Calculated properties

LAK on r2SCAN geometries predicts that an In atom (bonded to 6 O; 3.84 Å from the defect) at interstitial H (charge +1; as a hydroxyl; nearest metals Ga at 2.4 Å, Zn at 2.5 Å, Ga at 3.2 Å, Ga at 3.3 Å and In at 3.4 Å) in a-InGaZnO4 (cooling rate 270 K/ps) (remark: such values missed their lab check, which had only other elements; a learned potential made the glass) has a quadrupole coupling C_Q of ¹¹⁵In of -178 MHz.
DD-RSH-CAM predicts that the point defect Au(i) in wurtzite BeO (space group #186) has a distance from the Au atom to its nearest neighbour, O (charge +4) of 1.93 Å, a distance from the Au atom to its nearest neighbour, O (charge +3) of 1.84 Å, a distance from the Au atom to its nearest neighbour, O (charge +2) of 1.90 Å and a distance from the Au atom to its nearest neighbour, O (charge +1) of 1.86 Å.
r2SCAN+rVV10//rev-vdW-DF2 gives the SiH2I2* → SiH2I* + I* step on Si-terminated NiSi2(111) at a CH2CHCH2 precoverage of 5.2 nm⁻² (supercell area of 1.15 nm²) (remark: not checked against measurements; the surface itself rearranges; the layer has a lower arrangement that the search missed; the search may have missed a lower arrangement of the layer) a reaction energy (each species adsorbed separately) of -0.63 eV.
r2SCAN on r2SCAN+rVV10 geometries predicts that a C atom (bonded to 2 H, N and C; one of 3 alike) of intact adsorbed NEt3 on bare Co(0001) (coverage 1.19 per nm²) has a Bader charge of C (ground state) of 0.32 e.
r2SCAN+rVV10 gives the band of the O-H stretch of weakly hydrogen-bonded OH bonded to Si (one mode per cell) at the reacting site after the step Si-O-H* + HfCl4 → Si-O-HfCl3* + HCl (earlier: SiCl4 binds at O-H and loses Cl as HCl, then H2O replaces the grafted group's Cl with OH, releasing HCl (three times)) on SiO2(101) (α-cristobalite, 4.9 single silanols/nm²) (1.6 nm² surface cell) (remark: such values missed their lab check in r2SCAN+rVV10; the product may have lower forms; rough for a hydrogen-bonded group) an anharmonic wavenumber (Morse estimate) of 3391 cm-1.
PBEsol on r2SCAN geometries predicts that Os solute in MoP (space group #187) (chemical potentials bounded by the elemental phases or spontaneous vacancy formation, competing compounds not considered) (remark: the same calculation in r2SCAN missed its lab check; this route is in doubt) has an equilibrium activation energy of diffusion by Mo vacancies, from its most stable site (Mo-rich) of 6.32 eV, an equilibrium activation energy of diffusion by P vacancies, from its most stable site (Mo-rich) of 5.09 eV, an equilibrium activation energy of diffusion by Mo vacancies, from its most stable site (P-rich) of 4.79 eV and an equilibrium activation energy of diffusion by P vacancies, from its most stable site (P-rich) of 9.67 eV.
DFT (LDA) predicts that h-BN-like ZnO with 25% Be substitution on the cation sublattice, layers constrained to be planar (Zn36Be12O48 SQS supercell, one configuration, coherent with wurtzite (0001) at -2% biaxial strain) (remark: not checked against measurements) has an energy relative to the wurtzite film of 311.4 meV per formula unit.
transition-state theory on PBEsol with r2SCAN+rVV10's prefactor gives a single Pd adatom at an A step (with a square microfacet) of Cu(111) (remark: the same calculation in r2SCAN+rVV10 missed its lab check on barriers; only a scale, as the barrier is under 3 kT) a rate per path of hopping on the terrace (25 °C) of 1.6e+11 s⁻¹, a rate per path of hopping on the terrace (100 °C) of 2.7e+11 s⁻¹, a rate per path of hopping on the terrace (250 °C) of 4.6e+11 s⁻¹ and a rate per path of hopping on the terrace (400 °C) of 6.3e+11 s⁻¹.
DD-RSH-CAM predicts that the point defect Nb(Ga) in ordered Ga0.75Al0.25P (space group #215) (alloy with an ordered atomic arrangement) has a distance from the Nb atom to its nearest neighbour, P (charge +2) of 2.39 Å, a displacement of the Nb atom from the lattice site (charge +2) of 0.03 Å, a distance from the Nb atom to its nearest neighbour, P (charge +1) of 2.42 Å, a displacement of the Nb atom from the lattice site (charge +1) of 0.02 Å, a distance from the Nb atom to its nearest neighbour, P (charge 0) of 2.43 Å and a displacement of the Nb atom from the lattice site (charge 0) of 0.01 Å.
B3LYP-D4/C-PCM predicts that the second transition state for Si–Ge bond cleavage by aqueous F⁻ in the SiGe cluster model Si(GeH3)(OH)2-GeH3 (2 further explicit waters, etchant at 1 mol/L, associative path; at this point: Si-Ge breaks) has a Si-Ge distance (bond to the leaving group) of 3.102 Å and a magnitude of the imaginary frequency of 76 cm-1.
PBEsol on HSE06 geometries gives the Al(Si)–P(Si) complex in hafnon (HfSiO4) (charge +1, spin 1/2, about Cs symmetry, nucleus: O with 1 Si at 1.63 Å and 2 Hf at 2.11 to 2.31 Å, 2.77 Å from the atom with the most spin, mean of 2 alike) an isotropic ¹⁷O hyperfine coupling a of -2.77 MHz, an axial ¹⁷O hyperfine coupling b (A∥ = a + 2b) of -7.07 MHz, a quadrupole coupling eQVzz/h of ¹⁷O of 2.34 MHz and a net spin on the atom (in its Voronoi cell) of 0.044 electrons.
HSE06 on r2SCAN geometries predicts that an In atom (bonded to 5 O at 2.06 to 2.21 Å) in amorphous indium gallium oxide with an atomic In:Ga ratio of 1:5 (pristine, quenched model 5) (remark: such values missed their lab check, which had only other elements; a learned potential made the glass) has a quadrupole coupling C_Q of ¹¹⁵In of -236 MHz.